Calculated properties

Ga-Zn-O in the amorphous phase (Ga:Zn at. ratio 5:1), Ga atom (with a share of the trapped electrons; neighbours O at 1.91, 1.91 and 2.05 Å; nearest metal Ga at 2.47 Å; 2.55 Å from the defect) at interstitial H (charge -1; as a hydroxyl; nearest metals Ga at 2.3 Å, Zn at 2.4 Å, Ga at 2.6 Å, Ga at 3.1 Å and Zn at 3.2 Å) by LAK on r2SCAN geometries (remark: such values missed their lab check; a learned potential made the glass; metals trap two of the electrons) -> quadrupole coupling C_Q of ⁷¹Ga -33.3 MHz, field-gradient asymmetry η 0.37
In-Ga-O in the amorphous phase (In:Ga at. ratio 1:5), Ga atom (bonded to 4 O; 3.36 Å from the defect) at an O vacancy (charge +2; the missing O was bonded to 3 Ga; nearest metals Ga at 2.0 Å, Ga at 2.0 Å, Ga at 2.3 Å, Ga at 2.8 Å and Ga at 3.0 Å) by HSE06 on r2SCAN geometries (remark: such values missed their lab check; a learned potential made the glass) -> quadrupole coupling C_Q of ⁷¹Ga -16.1 MHz